First-principles data

1. asymmetric 45.0° grain boundary (4 -4 1)/(-1 -14 10) (Σ99) in CsCl-type RuAl: r²SCAN largest Voronoi-vertex distance to the nearest nucleus 2.23 Å
2. Σ17 (223)[1-10] symmetric tilt grain boundary in fluorite CoSi2: r²SCAN (remark: may include another fault beside the boundary; a lower structure may exist; may depend on the cell's size; the boundary is a wide layer) radius of the largest sphere that contains no nucleus 2.31 Å
3. asymmetric (5̄ 3̄ 4)/(0 1̄ 3) interface between θ-CuAl₂ grains misoriented by 43°: r²SCAN largest Voronoi-vertex distance to the nearest nucleus 2.16 Å
4. asymmetric 35.4° grain boundary (1 -4 1)/(-11 -4 5) (Σ27) in fcc Rh: r²SCAN largest Voronoi-vertex distance to the nearest nucleus 2.11 Å
5. Σ5 (430)/(100)[001] asymmetric tilt grain boundary in rock-salt TiN: r²SCAN radius of the largest sphere that contains no nucleus 2.37 Å
6. Σ13 (111) twist grain boundary in fcc Cu: r²SCAN radius of the largest sphere that contains no nucleus 1.81 Å
7. FCC Ir symmetric tilt GB (Σ11, GB plane (113), rotation axis [11̄0]): r²SCAN radius of the largest sphere that contains no nucleus 2.08 Å
8. asymmetric 77° (9 5̄ 4̄ 3̄)/(3̄ 8 5̄ 7̄) grain boundary in hcp Ru: r²SCAN largest Voronoi-vertex distance to the nearest nucleus 2.13 Å
9. the Σ3 (110) twist grain boundary in rock-salt ZrN: r²SCAN radius of the largest sphere that contains no nucleus 2.54 Å
10. (404̄1)-twin boundary in WC-prototype TaN: r²SCAN (remark: a lower structure may exist) radius of the largest sphere that contains no nucleus 2.18 Å
11. asymmetric 26.5° grain boundary (7 -12 4)/(-13 -6 2) (Σ19) in bcc Mo: r²SCAN largest Voronoi-vertex distance to the nearest nucleus 2.12 Å
12. a fault with a vector of about [0.44 -0.38 0.5], which began as the Al-rich antiphase boundary on (2 1 0) with displacement vector 1/2[1 -1 1] in CsCl-type RhAl: r²SCAN (remark: it slid to another displacement vector as it relaxed) largest Voronoi-vertex distance to the nearest nucleus 1.75 Å
13. MnP-type NiSi 56° (1 0 2)/(4̄ 3 2̄) asymmetric GB: r²SCAN (remark: a lower structure may exist) largest Voronoi-vertex distance to the nearest nucleus 2.10 Å
14. (213̄3) twin boundary in osmium with the hexagonal close-packed structure: r²SCAN radius of the largest sphere that contains no nucleus 2.16 Å
15. Σ43 (335)[1-10] symmetric tilt grain boundary in diamond-cubic Si: r²SCAN (remark: may depend on the cell's size) radius of the largest sphere that contains no nucleus 2.80 Å
16. the (307)[010] symmetric tilt grain boundary in C11b MoSi2: r²SCAN radius of the largest sphere that contains no nucleus 2.10 Å
17. (325̄3) twin boundary in zirconium with the hexagonal close-packed structure: r²SCAN (remark: r2SCAN puts another bulk phase lower; a lower structure may exist; may depend on the cell's size) radius of the largest sphere that contains no nucleus 2.27 Å
18. (505̄2)-twin boundary in WC-prototype MoP: r²SCAN (remark: a lower structure may exist; may depend on the cell's size) radius of the largest sphere that contains no nucleus 2.28 Å
19. (114)[11̄0] symmetrical tilt grain boundary in C11b WSi₂: r²SCAN radius of the largest sphere that contains no nucleus 2.04 Å
20. (413) twin interface in beta-tin: r²SCAN (remark: r2SCAN puts another bulk phase lower; a lower structure may exist; may depend on the cell's size) radius of the largest sphere that contains no nucleus 2.69 Å
21. the Σ11 (441)/(-2-25)[1-10] asymmetric tilt grain boundary in bcc W: r²SCAN radius of the largest sphere that contains no nucleus 2.20 Å
22. the (201) twin boundary in β-Ga2O3: r²SCAN (remark: may depend on the cell's size) radius of the largest sphere that contains no nucleus 2.05 Å
23. Σ43 (761)[-111] symmetric tilt grain boundary in bcc Nb: r²SCAN radius of the largest sphere that contains no nucleus 2.02 Å
24. Σ = 3 (111̄)/(1̄1̄5) asymmetrical tilt boundary about [11̄0] in germanium with the diamond cubic structure: r²SCAN (remark: may depend on the cell's size) radius of the largest sphere that contains no nucleus 2.85 Å
25. the Σ3 (110) twist grain boundary in rock-salt TaC: r²SCAN radius of the largest sphere that contains no nucleus 2.49 Å
26. complex stacking fault on (1 1 1) with displacement vector 1/6[1 1 -2] in L12 Al3Sc: r²SCAN largest Voronoi-vertex distance to the nearest nucleus 2.05 Å
27. 38° (1̄ 0 2̄)/(3̄ 0 1̄) asymmetric grain boundary in C54-TiSi₂, cell setting with a < b < c: r²SCAN largest Voronoi-vertex distance to the nearest nucleus 2.11 Å
28. superlattice extrinsic stacking fault on (1 1 1) with displacement vector 1/3[-1 -1 2] on each of two planes in L12 Al3Lu: r²SCAN largest Voronoi-vertex distance to the nearest nucleus 2.08 Å
29. Σ83(119)[11̄0] symmetric tilt grain boundary in fcc aluminum: r²SCAN radius of the largest sphere that contains no nucleus 2.03 Å
30. Σ3 (11-1)/(-1-15)[1-10] asymmetric tilt grain boundary in fluorite NiSi2: r²SCAN radius of the largest sphere that contains no nucleus 2.33 Å
31. Σ83(119)[11̄0] symmetric tilt grain boundary in fcc gold: r²SCAN (remark: a lower structure may exist; may depend on the cell's size) radius of the largest sphere that contains no nucleus 2.20 Å
32. the Σ31 (7-32)[11-2] symmetric tilt grain boundary in CsCl-type IrAl: r²SCAN radius of the largest sphere that contains no nucleus 2.28 Å